[r2SCAN+rVV10] TaVW2S8 (space group Pmm2): states at Fermi level with spin-orbit coupling = 0.30 per eV per atom, cohesive energy with spin-orbit coupling = 5.43 eV/atom
[r2SCAN with spin–orbit coupling] Ba2AgInTe5 (space group Cmc2_1): valence spin splitting = 6 meV, valence spin splitting coefficient α = 0.22 eV Å, conduction spin splitting = 20 meV
[GW (G0W0 from r2SCAN)] TiO2(B) (space group C2/m): computed band gap = 4.55 eV [experimental value: band gap 3.0 eV (TiO2 (B), n-type)]
[r2SCAN+rVV10] Na2PrHoSe4 (space group P2/m): electron mass (along b) = 0.43 m_e, electron mass (at 8° from the normal to the bc plane) = 0.49 m_e, electron mass (at 8° from c) = 0.73 m_e
[r2SCAN+U] Ca2MnTaO6 (space group P21/m): electrons per atom (filled shells, Mn 3d) = 4.9, band centre from the valence band top (filled shells, Mn 3d) = -3.58 eV, electrons per atom (filled shells, Ta 5d) = 2.4, band centre from the valence band top (filled shells, Ta 5d) = -4.74 eV, electrons per atom (filled shells, O 2p) = 5.1, band centre from the valence band top (filled shells, O 2p) = -3.09 eV
[r2SCAN+rVV10] Ti3TeS5 (space group P3m1): states at Fermi level with spin-orbit coupling = 0.25 per eV per atom
[DFT-r2SCAN] Y2Rh4AlGe3 (space group P-4m2): colour CIELAB (L*) = 76, colour CIELAB (a*) = 1, colour CIELAB (b*) = 1, colour CIELAB (C*) = 1
[DFT-HSE06] K4ThMo4O16 (space group I4_1/a): computed least direct gap = 5.57 eV, computed band gap with spin-orbit coupling = 5.54 eV, computed least direct gap with spin-orbit coupling = 5.54 eV
[DFT-r2SCAN] Mg8AgZn2 (space group Immm): absorption of a small sphere in water (400 to 700 nm) = 7.1 μm²/μm³, absorption of a small sphere in water (700 to 1350 nm) = 2.9 μm²/μm³
[r2SCAN+rVV10] Rb2YUTe4 (space group P2/m): nearest neighbours (Y–Te) = 3.11 Å, nearest neighbours (U–Te) = 3.18 Å, nearest neighbours (Rb–Te) = 3.60 Å
[DFT-r2SCAN] ordered Pd3In0.75Al0.25 (space group P4/mmm): mean Bader charge (Pd) = -0.36 e, mean Bader charge (In) = 0.85 e, mean Bader charge (Al) = 1.77 e
[DFT-r2SCAN] Mg4NiAu3 (space group P4/mmm): resistivity times mean free path along worst axis = 13.6 ×10⁻¹⁶ Ω m²